First-principles data

Within r2SCAN+rVV10, triclinic TaNa3Br2F6 in P-1, triclinic is found to have an average volume per atom of 19 Å^3/atom.

Within r2SCAN+rVV10, the (112) surface plane of tetragonal AlCuTe2 in P-4m2, tetragonal is found to have an ionisation potential from a semi-local functional of 4.89 eV and a CBM depth below vacuum (semi-local functional) of 3.75 eV.

H2N–Si(CH2)–S–Si–OH dimers at +0.5% strain was studied in GGA-PBE, where its combined strain and steric hindrance energy equals 1.51 eV per dimer and its ionization energy (IE) equals 4.12 eV.

trigonal YBCl in P-3m1, trigonal was studied in r2SCAN+rVV10, where its average volume per atom equals 18 Å^3/atom.

trigonal TaHgSeS in P3m1, trigonal was studied in r2SCAN+rVV10, where its theoretical density equals 9.22 g/cm^3, its energy of cohesion equals 4.51 eV atom⁻¹ and its DOS at EF equals 0.602 per eV per atom.

Within r²SCAN, MgPdAs in F-43m is found to have a net magnetic moment μ of 0.0 μ_B/atom.

Within r²SCAN, tetragonal Rh2BaP2 in I4/mmm, tetragonal is found to have a net magnetic moment μ of 0.0 μ_B/atom.

monoclinic Fe2La2Si2C in C2/m, monoclinic was studied in r²SCAN, where its net magnetic moment μ equals 0.0 μ_B/atom.